Q: What does PBEsol+SOC give for tetragonal NiRb2Cl5 in I4mm?
A: The max. atomic spin moment ms is 0.651 μ_B and the largest orbital moment magnitude on any atom is 0.019 μ_B.

Q: What does DFT (PBEsol) give for hexagonal Sc4GaC2Bi in P-6m2?
A: The compression modulus is 96 GPa.

Task: estimate the r2SCAN+SOC result for a neutral silver interstitial in monoclinic Ag2Pd7Ca3 in C2/m (36-atom supercell).
Answer: density of states within about 0.4 eV of the Fermi energy 0.401 states/eV per atom

Q: What does optB86b-vdW give for a sheet of rhombohedral InGeTe in R-3m (layer count 1)?
A: The ionisation energy is 5.27 eV.

Q: What does HSE06 hybrid DFT give for a germanium-for-aluminum substitution (site 3 of 3) in monoclinic Al3Ga4P4As3 in Cm (1/9 substitution)?
A: The calculated largest Eg near the Fermi energy is 1.929 eV and the calculated energy gap between occupied and unoccupied states is 0.000 eV.

Task: estimate the HSE06 hybrid DFT result for a neutral O vacancy in Zr6N2O in Pnnm (36-atom cell, from the pure elements) (remark: doubtful: it includes the strain energy of another functional's geometry).
Answer: formation enthalpy 5.30 eV

Q: What does MACE-MPA-0 (machine-learned potential) give for tetragonal Pd5Y2SiGe in P4mm?
A: The formation energy is -0.90 eV per atom.

Q: What does HSE06 hybrid DFT give for In substituting for Si in YCuSi in P4/nmm (1 in 8)?
A: The substitutional energy is 1.06 eV.